First-principles data

compound  symmetry  theory  result
CuPt₄B₂  P3̄m1, No. 164  r²SCAN  volume 13 Å³ per atom
Sr4Ca2CuNi4O15  C2  HSE  calculated least direct gap 0.29 eV
Pb₃Zr₈C₇  P6̄m2, No. 187  r²SCAN  density 8.14 g/cm³; energy above competing phases 23 meV/atom; cohesive energy 6.79 eV/atom; states at Fermi level 0.29 per eV per atom
(131) WScB₃ surface  Cmcm, No. 63  r²SCAN  surface energy 2.6 J/m²